Simulation summary

1. zinc-blende CdS, Au-on-Cd substitution (Au_{Cd}): DD-RSH-CAM (remark: spin-orbit coupling matters here, and is left out; less sure for a partly filled d or f shell; this method missed its lab check) transition level above valence band (+2/0) 0.66 eV, transition level below conduction band (+2/0) 2.02 eV, transition level above valence band (0/-1) 1.22 eV, transition level below conduction band (0/-1) 1.46 eV
2. Ir atom inserted into amorphous AlN, mean over cells' lowest sites: PBEsol on r2SCAN geometries (remark: not checked against measurements; a learned potential made the glass; charge or spin leaves the guest in some cells; inside a band) transition level above valence band (+3/+2) -0.21 eV
3. InAl3P4 [P-43m], interstitial Si, an ordered alloy: DD-RSH-CAM (remark: a lower state may be missing; the guest may have taken a host atom's site; this method missed its lab check) transition level above valence band (+4/+2) 0.70 eV, transition level below conduction band (+4/+2) 1.84 eV, transition level above valence band (+2/0) 1.36 eV, transition level below conduction band (+2/0) 1.19 eV
4. baddeleyite-type HfO2, Ca–H defect pair (Ca_{Hf}–H_{i}), in its lowest form at each charge: r²SCAN (remark: the pair may not be bound; not checked against measurements) transition level above valence band (-1/-3) 3.77 eV, pressure coefficient of the transition level's height above the valence band (-1/-3) 17 meV/GPa, pressure coefficient of the transition level's depth below the conduction band (-1/-3) -12 meV/GPa
5. rhombohedral perovskite LaAlO3, N–vacancy defect pair (N_{O}–V_{Al}), in its lowest form at each charge: r²SCAN (remark: the pair may not be bound; not checked against measurements) transition level above valence band (+1/-3) 1.73 eV
6. ordered Ga0.25Al0.75P [P-43m, no. 215], K-on-Al substitution (K_{Al}), an ordered alloy: DD-RSH-CAM (remark: a charge may not be stable) transition level above valence band (+3/+1) 0.12 eV, transition level below conduction band (+3/+1) 2.34 eV
7. diamond cubic Si, S–O defect pair (S_{Si}–O_{i}), net spin 1 μB at charge +1 and 0 μB at charge 0, in a metastable form at charge 0: r²SCAN (remark: this method missed its lab check) transition level above valence band (+1/0) 0.67 eV, transition level below conduction band (+1/0) 0.11 eV
8. β-Si3N4 [P63/m, no. 176], B–vacancy defect pair (B_{Si}–V_{N}), on the N site with 3 Si neighbours at a mean 1.73 Å, net spin 0 μB at charge 0 and 1 μB at charge -1: DD-r2SCAN (remark: one charge is never the lowest (negative U)) transition level above valence band (0/-1) 5.38 eV, transition level below conduction band (0/-1) 1.57 eV
9. PbZrO3 [Pbam, no. 55], Ag interstitial (Ag_{i}): G₀W₀@r2SCAN + r2SCAN relaxation energies (remark: a lower state may be missing; less sure for a partly filled d or f shell; the carriers may be the host's own; the host's gap is unsure; not converged with the cell's size; not checked against measurements) transition level above valence band (+3/+1) 0.69 eV, transition level above valence band (+1/-1) 3.46 eV
10. 3R-MoS2, Sr-on-Mo substitution (Sr_{Mo}): r2SCAN+rVV10 with HSE06 band edges transition level above valence band (-1/-2) 0.74 eV, transition level below conduction band (-1/-2) 0.69 eV
11. ordered Ga0.875Al0.125As [F-43m, no. 216], Ag-on-Al substitution (Ag_{Al}), an ordered alloy: HSE (remark: spin-orbit coupling matters here, and is left out; may be too deep; less sure for a partly filled d or f shell) transition level above valence band (0/-1) 0.37 eV, transition level below conduction band (0/-1) 1.12 eV, transition level above valence band (-1/-2) 0.86 eV, transition level below conduction band (-1/-2) 0.62 eV
12. alpha-Al2O3 [R-3c], C on Al's site next to a vacancy of O, net spin 1 μB at charge 0 and 2 μB at charge -1: HSE (remark: it has rearranged away from the named sites; one charge is never the lowest (negative U); the same atoms are lower as another defect) transition level above valence band (0/-1) 4.45 eV, transition level below conduction band (0/-1) 3.66 eV